First-principles data

Q: What does r2SCAN+rVV10//rev-vdW-DF2 give for the reaction Ru(EtCp)(dmpd)* → Ru(dmpd)* + (EtCp)* on Ru(0001) precovered with 7.5 NH per nm² (1.59 nm² cell, dmpd: 2,4-dimethylpentadienyl) (remark: the same calculation in rev-vdW-DF2 missed its lab check on clean surfaces' barriers; the layer has a lower arrangement that the search missed; DFT didn't follow the whole path)?
A: The Ea from the adsorbed reactant is 1.84 eV and the transition-state energy relative to the gas-phase reactant is 0.72 eV.